Relaxed structures from a DFT study of W on Si's site at the Si core of the basal 90° Shockley partial in SiC (P63mc)

They can include metastable forms and reference structures, such as a clean host or a free molecule. Learned potentials proposed many of the starting structures, and made any amorphous part.

The defect in the dipole's cell (C448Si447W, net moment 2 μB), relaxed in r2SCAN:
896
Lattice="19.5304 -20.1947 -1.4829 17.7455 20.1947 1.5496 0 0 12.3107" pbc="T T T"
C 7.011 -2.979 -0.085
Si 5.333 -2.253 -0.103
C 19.104 -17.97 -0.028
Si 20.901 -17.346 -0.031
C 20.985 -15.452 -0.008
C 15.692 -15.422 -0.006
Si 17.465 -14.801 -0.004
Si 22.777 -14.828 -0.003
C 17.501 -12.907 0.016
C 22.815 -12.923 0.022
Si 15.739 -12.274 0.018
Si 21.042 -12.288 0.021
Si 26.389 -12.317 0.045
C 10.43 -10.412 0.025
C 15.737 -10.394 0.034
C 21.052 -10.392 0.039
C 26.399 -10.399 0.05
Si 13.964 -9.777 0.035
Si 19.273 -9.76 0.04
Si 24.619 -9.751 0.047
C 8.648 -7.949 0.005
Si 10.421 -7.355 0.038
C 31.812 -5.318 0.03
Si 6.935 -4.852 -0.033
Si 28.181 -4.585 0.038
C 33.732 -2.81 0.001
C 28.169 -2.613 0.01
Si 31.962 -2.149 -0.008
C 13.942 -7.898 0.052
C 19.251 -7.863 0.058
C 24.615 -7.834 0.06
C 29.974 -7.829 0.05
Si 15.697 -7.257 0.06
Si 21.023 -7.232 0.062
Si 26.4 -7.183 0.062
C 10.412 -5.506 0.061
C 15.645 -5.374 0.083
C 20.969 -5.339 0.081
C 26.383 -5.262 0.071
Si 12.139 -4.818 0.084
Si 17.393 -4.727 0.086
Si 22.739 -4.695 0.085
C 12.084 -2.933 0.13
C 17.277 -2.834 0.108
C 22.625 -2.8 0.111
Si 15.481 -2.218 0.12
Si 20.794 -2.187 0.108
Si 26.225 -2.117 0.078
C 15.254 -0.333 0.147
C 20.572 -0.303 0.125
C 25.755 -0.298 0.092
Si 18.766 0.323 0.12
Si 24.002 0.369 0.136
Si 10.32 -2.407 0.155
Si 13.427 0.279 0.195
C 9.897 -0.573 0.451
C 8.309 -0.558 1.1
C 4.437 -2.875 1.448
Si 7.89 -2.391 1.441
C 2.931 -0.318 1.415
C 29.622 -0.2 1.385
Si 4.759 0.293 1.366
C 4.938 2.183 1.431
Si 6.778 2.767 1.438
Si 18.246 -17.332 1.514
C 23.658 -15.472 1.532
C 18.33 -15.441 1.532
Si 14.838 -14.772 1.537
Si 20.112 -14.813 1.535
Si 7.767 -7.349 1.538
C 7.78 -5.493 1.521
C 30.998 -2.763 1.541
Si 2.713 -2.213 1.453
Si 34.668 -2.185 1.533
Si 29.206 -2.055 1.524
C 34.879 -0.291 1.503
Si 36.683 0.333 1.508
Si 31.41 0.392 1.466
C 31.586 2.28 1.518
Si 33.361 2.884 1.524
Si 28.188 3.027 1.539
C 6.821 4.675 1.494
Si 29.957 5.46 1.549
C 12.207 9.777 1.55
Si 10.43 10.436 1.542
C 15.8 12.31 1.531
C 21.1 12.284 1.534
Si 17.584 12.932 1.528
Si 22.872 12.888 1.535
Si 12.242 12.973 1.529
C 17.644 14.825 1.508
C 22.908 14.765 1.511
Si 14.098 15.486 1.507
Si 19.435 15.453 1.502
C 19.554 17.35 1.471
Si 17.81 17.996 1.475
C 14.861 -12.89 1.554
C 20.152 -12.913 1.556
C 25.489 -12.947 1.576
Si 13.095 -12.267 1.556
Si 18.384 -12.282 1.558
Si 23.713 -12.297 1.567
C 13.09 -10.402 1.571
C 18.389 -10.393 1.576
C 23.726 -10.392 1.582
Si 11.314 -9.804 1.567
Si 16.614 -9.763 1.577
Si 21.943 -9.756 1.582
Si 27.292 -9.751 1.592
C 11.303 -7.942 1.577
C 16.589 -7.874 1.596
C 21.929 -7.851 1.598
C 27.297 -7.823 1.597
Si 13.054 -7.296 1.593
Si 18.352 -7.242 1.6
Si 23.708 -7.212 1.602
Si 29.081 -7.177 1.588
C 13.019 -5.423 1.618
C 18.296 -5.355 1.621
C 23.668 -5.311 1.619
C 29.095 -5.245 1.577
Si 9.542 -4.916 1.601
Si 14.752 -4.751 1.626
Si 20.055 -4.714 1.624
Si 25.45 -4.651 1.622
Si 30.926 -4.663 1.567
C 19.935 -2.821 1.644
Si 18.126 -2.201 1.648
C 10.51 2.085 1.647
C 15.938 2.202 1.645
C 21.25 2.23 1.635
C 26.436 2.482 1.609
Si 12.304 2.769 1.645
Si 17.7 2.838 1.633
Si 22.986 2.881 1.63
C 12.237 4.672 1.602
C 17.615 4.727 1.606
C 22.924 4.763 1.603
C 28.192 4.882 1.552
Si 8.627 5.286 1.56
Si 14.021 5.331 1.6
Si 19.379 5.366 1.601
Si 24.666 5.435 1.593
C 8.637 7.218 1.554
C 13.992 7.239 1.577
C 19.34 7.259 1.58
C 24.644 7.304 1.577
C 29.959 7.328 1.564
Si 12.205 7.863 1.568
Si 17.559 7.88 1.576
Si 22.87 7.897 1.577
Si 28.183 7.925 1.566
C 17.551 9.771 1.556
C 22.857 9.768 1.561
Si 15.777 10.408 1.55
Si 21.089 10.398 1.555
Si 26.398 10.383 1.566
C 9.557 -3.086 1.666
C 14.651 -2.859 1.657
C 25.369 -2.742 1.653
Si 12.867 -2.26 1.679
Si 23.496 -2.157 1.652
C 17.919 -0.316 1.661
C 23.225 -0.277 1.695
Si 16.105 0.309 1.677
Si 21.418 0.339 1.667
W 26.588 0.491 1.746
C 12.577 -0.377 1.761
Si 10.705 0.186 1.891
Si 7.492 0.207 2.747
C 5.619 -0.36 2.877
Si 28.844 0.545 2.901
Si 20.902 -17.346 3.047
Si 6.935 -4.851 3.045
C 7.011 -2.978 2.993
Si 5.333 -2.253 2.975
C 32.243 -0.262 3.009
Si 2.072 0.321 2.963
Si 34.039 0.349 3.04
C 7.685 2.105 2.967
C 2.241 2.213 2.985
Si 4.056 2.825 2.978
Si 5.931 5.331 3.034
C 14.976 14.841 3.048
C 20.289 14.808 3.046
Si 22.07 15.423 3.041
Si 16.778 15.466 3.043
C 16.895 17.363 3.019
C 19.104 -17.97 3.05
C 20.985 -15.452 3.07
C 15.693 -15.422 3.072
Si 17.466 -14.8 3.075
Si 22.777 -14.828 3.075
C 17.502 -12.907 3.094
C 22.815 -12.923 3.1
Si 15.739 -12.273 3.096
Si 21.043 -12.287 3.099
Si 26.389 -12.317 3.122
C 10.43 -10.412 3.104
C 15.738 -10.394 3.113
C 21.053 -10.392 3.116
C 26.4 -10.399 3.128
Si 13.964 -9.776 3.113
Si 19.273 -9.76 3.118
Si 24.62 -9.751 3.125
C 8.648 -7.949 3.083
C 13.942 -7.898 3.13
C 19.251 -7.863 3.136
C 24.616 -7.834 3.138
C 29.974 -7.829 3.129
Si 10.421 -7.355 3.116
Si 15.697 -7.258 3.137
Si 21.023 -7.232 3.14
Si 26.401 -7.184 3.14
C 10.412 -5.506 3.139
C 31.814 -5.319 3.109
Si 28.191 -4.593 3.12
C 33.737 -2.812 3.078
C 28.191 -2.631 3.098
Si 31.969 -2.15 3.068
C 34.208 2.24 3.06
C 29.022 2.409 3.073
Si 9.545 2.692 3.138
Si 30.777 2.953 3.068
C 9.528 4.626 3.117
C 14.936 4.71 3.145
C 20.277 4.738 3.144
C 25.55 4.842 3.137
C 30.819 4.825 3.084
Si 11.321 5.296 3.131
Si 16.709 5.354 3.14
Si 22.032 5.384 3.139
Si 27.309 5.473 3.097
C 11.311 7.219 3.109
C 16.672 7.252 3.118
C 21.997 7.269 3.118
C 27.297 7.332 3.104
Si 9.531 7.864 3.094
Si 14.885 7.873 3.112
Si 20.22 7.885 3.115
Si 25.522 7.916 3.113
C 9.538 9.786 3.082
C 14.883 9.772 3.092
C 20.208 9.768 3.097
C 25.512 9.776 3.106
Si 13.105 10.416 3.086
Si 18.438 10.404 3.091
Si 23.738 10.388 3.098
C 13.127 12.328 3.07
C 18.458 12.3 3.07
C 23.739 12.261 3.079
Si 14.92 12.945 3.067
Si 20.234 12.919 3.068
C 15.645 -5.374 3.16
C 20.97 -5.339 3.158
C 26.388 -5.262 3.152
Si 12.139 -4.818 3.161
Si 17.392 -4.727 3.163
Si 22.74 -4.695 3.163
C 12.083 -2.933 3.208
C 17.277 -2.835 3.185
C 22.626 -2.8 3.185
Si 10.32 -2.407 3.233
Si 15.481 -2.218 3.197
Si 20.796 -2.188 3.184
Si 26.276 -2.12 3.212
C 15.254 -0.333 3.224
C 20.578 -0.304 3.201
Si 18.77 0.323 3.197
Si 24.075 0.389 3.233
C 13.245 2.171 3.196
C 18.606 2.216 3.175
C 23.869 2.271 3.178
Si 15.019 2.818 3.179
Si 20.357 2.852 3.169
Si 25.568 2.983 3.178
Si 13.426 0.279 3.272
C 9.896 -0.573 3.529
C 25.923 -0.257 3.452
C 8.309 -0.558 4.178
C 29.643 -0.197 4.448
Si 4.758 0.293 4.444
C 4.437 -2.875 4.526
Si 7.89 -2.391 4.519
Si 2.712 -2.213 4.53
C 2.93 -0.318 4.493
Si 31.423 0.387 4.539
C 4.938 2.183 4.508
Si 6.778 2.767 4.516
C 19.554 17.35 4.549
C 18.006 19.892 4.529
Si 18.247 -17.332 4.593
C 23.658 -15.472 4.61
C 18.33 -15.441 4.61
Si 14.837 -14.774 4.614
Si 20.112 -14.813 4.612
C 14.859 -12.891 4.632
C 20.152 -12.913 4.634
Si 13.093 -12.269 4.634
Si 18.385 -12.282 4.636
Si 23.713 -12.297 4.644
C 13.089 -10.403 4.648
Si 11.314 -9.804 4.645
Si 7.767 -7.348 4.615
C 7.779 -5.493 4.598
Si 30.928 -4.663 4.647
C 31.006 -2.763 4.621
Si 34.67 -2.185 4.612
Si 29.22 -2.054 4.602
C 34.881 -0.291 4.583
Si 36.684 0.333 4.587
C 31.594 2.277 4.597
Si 33.366 2.884 4.603
Si 28.176 3.029 4.621
C 6.821 4.675 4.571
C 28.182 4.876 4.63
Si 8.627 5.286 4.638
Si 29.953 5.456 4.626
C 8.637 7.218 4.632
C 29.956 7.325 4.642
Si 12.205 7.863 4.646
Si 28.182 7.925 4.645
C 12.207 9.777 4.628
C 17.551 9.771 4.633
C 22.856 9.769 4.639
Si 10.431 10.436 4.621
Si 15.776 10.408 4.628
Si 21.089 10.398 4.632
Si 26.398 10.383 4.643
C 15.8 12.31 4.609
C 21.1 12.285 4.611
Si 17.584 12.932 4.606
Si 22.871 12.889 4.612
Si 12.243 12.973 4.607
C 17.644 14.825 4.585
C 22.908 14.765 4.589
Si 14.1 15.485 4.585
Si 19.435 15.453 4.579
Si 17.81 17.996 4.552
C 25.489 -12.947 4.654
C 18.389 -10.393 4.653
C 23.726 -10.392 4.659
Si 16.614 -9.764 4.655
Si 21.942 -9.757 4.659
Si 27.292 -9.751 4.67
C 11.303 -7.943 4.655
C 16.589 -7.874 4.673
C 21.928 -7.853 4.676
C 27.297 -7.823 4.676
Si 13.054 -7.296 4.67
Si 18.352 -7.243 4.678
Si 23.707 -7.214 4.68
Si 29.082 -7.177 4.669
C 13.019 -5.423 4.696
C 18.295 -5.355 4.698
C 23.665 -5.316 4.696
C 29.097 -5.245 4.661
Si 9.542 -4.916 4.679
Si 14.752 -4.751 4.704
Si 20.054 -4.715 4.701
Si 25.447 -4.658 4.702
C 9.557 -3.086 4.743
C 14.651 -2.859 4.734
C 19.934 -2.822 4.719
C 25.356 -2.761 4.734
Si 18.125 -2.202 4.724
Si 23.495 -2.16 4.726
C 17.918 -0.316 4.736
Si 21.427 0.339 4.737
C 10.51 2.085 4.725
C 15.938 2.202 4.722
C 21.251 2.23 4.712
C 26.438 2.389 4.714
Si 12.303 2.769 4.722
Si 17.7 2.838 4.71
Si 22.987 2.881 4.714
C 12.237 4.672 4.679
C 17.615 4.727 4.683
C 22.923 4.764 4.682
Si 14.021 5.331 4.678
Si 19.379 5.366 4.678
Si 24.665 5.438 4.674
C 13.992 7.239 4.654
C 19.34 7.259 4.657
C 24.643 7.306 4.655
Si 17.559 7.88 4.653
Si 22.869 7.897 4.654
Si 12.867 -2.26 4.756
C 12.576 -0.377 4.838
C 23.242 -0.278 4.761
Si 16.105 0.309 4.753
Si 10.704 0.186 4.968
Si 26.663 0.543 4.992
Si 7.492 0.207 5.825
Si 28.849 0.554 5.943
C 5.619 -0.36 5.954
Si 2.072 0.321 6.042
C 7.685 2.105 6.045
C 19.104 -17.97 6.129
Si 20.901 -17.346 6.125
C 20.985 -15.452 6.147
C 15.691 -15.423 6.149
Si 6.935 -4.851 6.122
C 7.011 -2.978 6.071
Si 5.333 -2.253 6.052
Si 31.97 -2.15 6.148
C 32.241 -0.263 6.09
Si 34.037 0.349 6.12
C 2.241 2.212 6.064
C 34.209 2.24 6.14
C 29.018 2.404 6.142
Si 4.056 2.825 6.056
Si 30.774 2.949 6.141
Si 5.931 5.331 6.112
C 13.127 12.327 6.149
C 18.457 12.3 6.148
Si 14.92 12.944 6.145
Si 20.234 12.919 6.146
C 14.976 14.841 6.127
C 20.289 14.808 6.123
Si 22.07 15.423 6.119
Si 16.778 15.466 6.121
C 16.895 17.363 6.097
Si 17.464 -14.801 6.152
Si 22.777 -14.828 6.153
C 17.501 -12.907 6.171
C 22.815 -12.923 6.177
Si 15.738 -12.275 6.173
Si 21.042 -12.288 6.177
Si 26.389 -12.317 6.2
C 10.43 -10.413 6.181
C 15.737 -10.395 6.19
C 21.053 -10.392 6.194
C 26.4 -10.4 6.205
Si 13.964 -9.777 6.191
Si 19.273 -9.76 6.196
Si 24.62 -9.751 6.202
C 8.648 -7.949 6.16
C 13.942 -7.899 6.207
C 19.25 -7.864 6.214
C 24.616 -7.834 6.215
C 29.975 -7.829 6.208
Si 10.421 -7.355 6.193
Si 15.697 -7.258 6.215
Si 21.022 -7.232 6.218
Si 26.401 -7.184 6.218
C 10.412 -5.506 6.217
C 15.644 -5.374 6.238
C 20.968 -5.34 6.235
C 26.386 -5.264 6.23
C 31.814 -5.319 6.188
Si 12.139 -4.818 6.239
Si 17.392 -4.727 6.241
Si 22.738 -4.696 6.239
Si 28.181 -4.579 6.195
C 33.737 -2.812 6.157
C 28.172 -2.603 6.168
Si 9.545 2.692 6.216
Si 20.355 2.852 6.246
Si 25.571 2.974 6.246
C 9.528 4.626 6.195
C 14.935 4.71 6.222
C 20.275 4.738 6.221
C 25.546 4.835 6.211
C 30.817 4.822 6.16
Si 11.321 5.296 6.209
Si 16.709 5.354 6.217
Si 22.03 5.385 6.216
Si 27.302 5.471 6.176
C 11.311 7.219 6.187
C 16.671 7.252 6.195
C 21.995 7.27 6.196
C 27.295 7.331 6.182
Si 9.531 7.863 6.171
Si 14.885 7.873 6.19
Si 20.219 7.885 6.193
Si 25.521 7.917 6.19
C 9.538 9.786 6.16
C 14.883 9.772 6.17
C 20.207 9.769 6.174
C 25.512 9.777 6.183
Si 13.105 10.416 6.164
Si 18.438 10.405 6.169
Si 23.738 10.388 6.175
C 23.739 12.261 6.156
C 12.084 -2.933 6.286
C 17.277 -2.835 6.262
C 22.621 -2.8 6.259
Si 10.32 -2.407 6.311
Si 15.481 -2.218 6.274
Si 20.793 -2.188 6.259
Si 26.225 -2.078 6.277
C 15.253 -0.333 6.301
C 20.577 -0.304 6.27
Si 13.426 0.279 6.349
Si 18.769 0.323 6.27
Si 24.049 0.369 6.328
C 13.245 2.171 6.274
C 18.604 2.215 6.251
C 23.868 2.261 6.256
Si 15.019 2.818 6.256
C 25.835 -0.224 6.448
C 9.897 -0.573 6.607
C 8.309 -0.558 7.255
C 29.618 -0.191 7.519
Si 4.759 0.293 7.522
C 4.437 -2.875 7.604
Si 7.89 -2.391 7.596
Si 2.713 -2.213 7.608
C 2.93 -0.318 7.571
Si 31.408 0.388 7.615
C 4.938 2.183 7.586
Si 6.778 2.767 7.593
C 6.821 4.675 7.649
C 19.554 17.35 7.627
Si 17.81 17.996 7.631
C 18.005 19.892 7.608
Si 18.244 -17.333 7.67
C 23.658 -15.472 7.687
C 18.329 -15.441 7.688
Si 14.834 -14.776 7.691
Si 20.111 -14.813 7.69
C 14.858 -12.893 7.709
C 20.152 -12.914 7.711
C 25.489 -12.947 7.731
Si 13.093 -12.27 7.711
Si 18.384 -12.283 7.713
Si 23.713 -12.297 7.722
C 13.089 -10.404 7.725
C 18.389 -10.394 7.731
C 23.725 -10.392 7.737
Si 11.314 -9.804 7.723
Si 16.614 -9.764 7.733
Si 21.942 -9.757 7.737
Si 27.292 -9.752 7.747
C 11.303 -7.943 7.732
Si 7.767 -7.349 7.693
Si 13.054 -7.296 7.748
Si 29.08 -7.174 7.745
C 7.78 -5.493 7.676
C 29.093 -5.238 7.735
Si 30.924 -4.66 7.723
C 30.997 -2.759 7.696
Si 34.668 -2.185 7.691
Si 29.207 -2.049 7.674
C 34.876 -0.291 7.664
Si 36.681 0.333 7.667
C 31.589 2.277 7.673
Si 33.362 2.883 7.68
Si 28.17 3.023 7.695
C 28.18 4.872 7.705
Si 8.627 5.286 7.715
Si 24.662 5.435 7.746
Si 29.95 5.453 7.703
C 8.637 7.218 7.709
C 13.993 7.239 7.732
C 19.339 7.259 7.735
C 24.642 7.305 7.731
C 29.955 7.323 7.719
Si 12.205 7.863 7.724
Si 17.558 7.88 7.731
Si 22.869 7.897 7.732
Si 28.181 7.924 7.722
C 12.208 9.777 7.706
C 17.551 9.771 7.711
C 22.856 9.769 7.716
Si 10.431 10.435 7.699
Si 15.776 10.408 7.706
Si 21.089 10.398 7.71
Si 26.398 10.383 7.721
C 15.8 12.31 7.687
C 21.1 12.285 7.689
Si 17.584 12.932 7.684
Si 22.871 12.889 7.69
Si 12.243 12.973 7.686
C 17.644 14.825 7.663
C 22.908 14.765 7.667
Si 14.1 15.485 7.663
Si 19.435 15.453 7.657
C 16.588 -7.874 7.751
C 21.927 -7.853 7.753
C 27.298 -7.825 7.752
Si 18.352 -7.243 7.755
Si 23.706 -7.214 7.757
C 13.019 -5.423 7.774
C 18.295 -5.355 7.775
C 23.663 -5.315 7.773
Si 9.542 -4.916 7.757
Si 14.752 -4.751 7.782
Si 20.053 -4.715 7.778
Si 25.444 -4.654 7.775
C 9.557 -3.086 7.821
C 14.652 -2.858 7.812
C 19.933 -2.821 7.796
C 25.345 -2.757 7.802
Si 12.868 -2.259 7.834
Si 18.124 -2.201 7.801
Si 23.481 -2.16 7.804
C 17.917 -0.316 7.811
C 23.198 -0.282 7.841
Si 16.104 0.309 7.829
Si 21.407 0.338 7.815
C 10.51 2.085 7.802
C 15.937 2.202 7.799
C 21.245 2.23 7.788
C 26.432 2.39 7.784
Si 12.304 2.769 7.8
Si 17.699 2.838 7.787
Si 22.983 2.879 7.786
C 12.237 4.672 7.757
C 17.614 4.727 7.761
C 22.919 4.763 7.758
Si 14.021 5.331 7.755
Si 19.378 5.366 7.756
C 12.577 -0.377 7.916
Si 10.705 0.186 8.046
Si 26.614 0.542 8.012
Si 7.492 0.207 8.903
C 5.62 -0.36 9.032
Si 28.809 0.55 9.025
C 7.011 -2.978 9.148
Si 5.333 -2.253 9.13
Si 2.072 0.321 9.119
C 7.685 2.105 9.123
C 2.241 2.212 9.141
Si 4.056 2.825 9.134
C 19.103 -17.97 9.206
Si 20.901 -17.346 9.202
C 20.984 -15.452 9.225
C 15.69 -15.424 9.226
Si 17.463 -14.802 9.229
Si 22.777 -14.828 9.23
C 17.5 -12.908 9.248
C 8.648 -7.949 9.238
Si 6.935 -4.851 9.2
C 33.732 -2.81 9.234
C 28.163 -2.601 9.244
Si 31.962 -2.149 9.226
C 32.22 -0.261 9.171
Si 34.026 0.35 9.199
C 34.205 2.24 9.217
C 29.007 2.397 9.215
Si 30.766 2.944 9.217
C 30.813 4.818 9.238
Si 5.931 5.331 9.189
Si 9.531 7.863 9.249
C 9.538 9.785 9.238
C 14.883 9.772 9.248
Si 13.105 10.416 9.242
Si 18.438 10.405 9.247
C 13.127 12.328 9.227
C 18.457 12.3 9.226
C 23.739 12.261 9.234
Si 14.92 12.945 9.223
Si 20.234 12.92 9.224
C 14.976 14.841 9.205
C 20.289 14.808 9.201
Si 22.07 15.423 9.197
Si 16.778 15.466 9.199
C 16.894 17.364 9.175
C 22.815 -12.923 9.255
Si 15.738 -12.275 9.251
Si 21.042 -12.288 9.254
Si 26.389 -12.317 9.278
C 10.43 -10.413 9.258
C 15.737 -10.395 9.267
C 21.052 -10.393 9.272
C 26.4 -10.4 9.283
Si 13.964 -9.777 9.268
Si 19.273 -9.761 9.273
Si 24.619 -9.751 9.28
C 13.942 -7.898 9.285
C 19.25 -7.864 9.291
C 24.615 -7.835 9.293
C 29.974 -7.828 9.284
Si 10.421 -7.355 9.271
Si 15.697 -7.257 9.293
Si 21.021 -7.233 9.295
Si 26.4 -7.185 9.293
C 10.412 -5.506 9.294
C 15.645 -5.374 9.316
C 20.966 -5.341 9.313
C 26.384 -5.268 9.302
C 31.812 -5.317 9.265
Si 12.139 -4.818 9.316
Si 17.393 -4.727 9.319
Si 22.735 -4.698 9.317
Si 28.178 -4.578 9.271
C 17.278 -2.834 9.34
C 22.614 -2.804 9.338
Si 20.788 -2.187 9.337
Si 26.213 -2.083 9.339
C 20.56 -0.304 9.349
Si 18.761 0.323 9.348
C 18.601 2.216 9.329
C 23.86 2.261 9.328
Si 9.545 2.692 9.293
Si 15.019 2.818 9.334
Si 20.352 2.853 9.323
Si 25.563 2.975 9.313
C 9.528 4.625 9.273
C 14.936 4.71 9.3
C 20.274 4.739 9.298
C 25.543 4.837 9.285
Si 11.321 5.296 9.287
Si 16.709 5.354 9.295
Si 22.028 5.385 9.292
Si 27.301 5.468 9.252
C 11.311 7.219 9.264
C 16.672 7.252 9.273
C 21.995 7.27 9.273
C 27.295 7.329 9.259
Si 14.885 7.873 9.268
Si 20.219 7.885 9.27
Si 25.52 7.917 9.266
C 20.207 9.769 9.252
C 25.512 9.777 9.26
Si 23.738 10.388 9.253
C 12.084 -2.933 9.363
Si 10.32 -2.407 9.388
Si 15.482 -2.218 9.353
C 15.255 -0.333 9.379
Si 13.427 0.279 9.427
Si 24.018 0.367 9.389
C 13.245 2.171 9.351
C 25.794 -0.233 9.46
C 9.897 -0.573 9.684
C 8.309 -0.558 10.333
C 2.931 -0.318 10.648
C 29.578 -0.186 10.623
Si 4.759 0.292 10.599
Si 18.244 -17.333 10.747
C 4.437 -2.875 10.681
Si 7.89 -2.391 10.674
Si 2.713 -2.213 10.686
C 34.875 -0.291 10.738
Si 36.68 0.333 10.743
Si 31.386 0.389 10.702
C 4.938 2.183 10.664
C 31.584 2.276 10.75
Si 6.778 2.767 10.671
C 6.821 4.675 10.727
C 17.644 14.825 10.741
C 22.908 14.765 10.744
Si 14.098 15.486 10.74
Si 19.435 15.453 10.735
C 19.554 17.35 10.705
Si 17.81 17.996 10.708
C 18.005 19.892 10.686
C 23.658 -15.472 10.765
C 18.329 -15.441 10.765
Si 14.835 -14.775 10.768
Si 20.111 -14.813 10.768
C 14.859 -12.892 10.787
C 20.152 -12.914 10.789
C 25.489 -12.947 10.809
Si 13.094 -12.268 10.788
Si 18.384 -12.283 10.791
Si 23.713 -12.297 10.8
C 13.089 -10.402 10.802
C 18.389 -10.394 10.809
C 23.725 -10.392 10.815
Si 11.314 -9.804 10.8
Si 16.614 -9.764 10.81
Si 21.942 -9.757 10.815
Si 27.292 -9.751 10.825
C 11.303 -7.943 10.81
C 16.589 -7.874 10.829
C 21.926 -7.854 10.831
C 27.296 -7.823 10.83
Si 7.767 -7.349 10.771
Si 13.054 -7.296 10.825
Si 18.352 -7.242 10.833
Si 23.704 -7.216 10.834
Si 29.08 -7.174 10.821
C 7.78 -5.493 10.754
C 29.092 -5.24 10.81
Si 9.542 -4.916 10.835
Si 25.441 -4.666 10.845
Si 30.922 -4.659 10.8
C 30.992 -2.757 10.774
Si 34.667 -2.185 10.767
Si 29.198 -2.049 10.754
C 26.421 2.39 10.85
Si 33.359 2.881 10.757
Si 28.165 3.018 10.771
C 12.237 4.672 10.835
C 17.614 4.727 10.839
C 22.919 4.765 10.834
C 28.178 4.869 10.782
Si 8.627 5.286 10.793
Si 14.021 5.331 10.833
Si 19.379 5.366 10.834
Si 24.661 5.441 10.819
Si 29.949 5.452 10.781
C 8.637 7.217 10.787
C 13.992 7.239 10.81
C 19.34 7.259 10.813
C 24.642 7.308 10.807
C 29.955 7.322 10.797
Si 12.205 7.863 10.801
Si 17.559 7.88 10.809
Si 22.868 7.898 10.809
Si 28.181 7.924 10.799
C 12.207 9.777 10.783
C 17.551 9.771 10.789
C 22.856 9.769 10.794
Si 10.43 10.436 10.776
Si 15.777 10.408 10.784
Si 21.088 10.399 10.788
Si 26.398 10.382 10.799
C 15.8 12.31 10.765
C 21.1 12.285 10.767
Si 17.584 12.932 10.761
Si 22.871 12.888 10.768
Si 12.242 12.974 10.763
C 13.019 -5.423 10.851
C 18.295 -5.355 10.854
C 23.661 -5.32 10.85
Si 14.753 -4.751 10.859
Si 20.054 -4.714 10.857
C 9.557 -3.086 10.899
C 14.652 -2.858 10.89
C 19.935 -2.821 10.877
C 25.339 -2.779 10.864
Si 12.868 -2.259 10.912
Si 18.125 -2.201 10.881
Si 23.48 -2.162 10.878
C 17.917 -0.315 10.893
C 23.179 -0.284 10.909
Si 16.105 0.309 10.909
Si 21.396 0.338 10.889
C 10.51 2.085 10.88
C 15.937 2.202 10.878
C 21.242 2.231 10.865
Si 12.304 2.769 10.878
Si 17.699 2.838 10.866
Si 22.979 2.881 10.859
C 12.577 -0.377 10.994
Si 26.586 0.533 11.002
Si 10.705 0.186 11.124
Si 7.492 0.207 11.98
C 5.62 -0.36 12.11
C 32.228 -0.261 12.245
Si 2.072 0.321 12.196
Si 28.776 0.554 12.164
C 7.685 2.105 12.2
C 2.241 2.212 12.218
Si 4.056 2.825 12.211
Si 34.03 0.35 12.274
C 34.204 2.24 12.294
C 29.011 2.404 12.291
Si 30.768 2.947 12.292
C 30.815 4.821 12.315
Si 5.931 5.331 12.267
Si 27.307 5.47 12.331
C 11.311 7.219 12.342
C 27.297 7.331 12.337
Si 9.531 7.863 12.326
Si 14.885 7.873 12.346
Si 20.22 7.885 12.349
Si 25.521 7.915 12.345
C 9.538 9.786 12.315
C 14.883 9.772 12.326
C 20.208 9.768 12.33
C 25.512 9.776 12.338
Si 13.105 10.416 12.32
Si 18.438 10.404 12.324
Si 23.738 10.388 12.331
C 13.127 12.328 12.304
C 18.458 12.3 12.304
C 23.739 12.261 12.312
Si 14.92 12.945 12.3
Si 20.234 12.919 12.302
C 14.975 14.841 12.282
C 20.289 14.808 12.279
Si 22.07 15.423 12.274
Si 16.778 15.466 12.276
C 16.893 17.364 12.253
C 13.245 2.171 12.429
C 18.604 2.216 12.409
C 23.859 2.263 12.401
Si 9.545 2.692 12.371
Si 15.019 2.818 12.412
Si 20.355 2.852 12.402
Si 25.555 2.995 12.37
C 9.528 4.626 12.35
C 14.936 4.71 12.378
C 20.276 4.738 12.378
C 25.543 4.849 12.357
Si 11.321 5.296 12.364
Si 16.71 5.354 12.373
Si 22.031 5.384 12.371
C 16.672 7.252 12.351
C 21.996 7.27 12.352
C 18.006 19.892 13.762
